Computed values

1. am-InGaZnO₄, Zn atom (bonded to 4 O at 1.99 to 2.02 Å), defect-free quenched configuration #7: r2SCAN meta-GGA (remark: such values missed their lab check; a learned potential made the glass) quadrupole coupling C_Q of ⁶⁷Zn 15.0 MHz, field-gradient asymmetry η 0.39
2. amorphous In-Ga-Zn oxide (In:Ga:Zn = 5:1:6), Zn atom (bonded to 4 O at 1.95 to 2.00 Å) (the higher in coupling of 2 such), defect-free, quenched sample 1: HSE06 on r2SCAN geometries (remark: such values missed their lab check; a learned potential made the glass) quadrupole coupling C_Q of ⁶⁷Zn 12.7 MHz
3. amorphous In-Zn oxide (In:Zn = 1:3), Zn atom (bonded to 5 O at 1.94 to 2.47 Å), defect-free, quenched sample 3: r2SCAN meta-GGA (remark: such values missed their lab check; a learned potential made the glass) quadrupole coupling C_Q of ⁶⁷Zn -15.4 MHz, field-gradient asymmetry η 0.06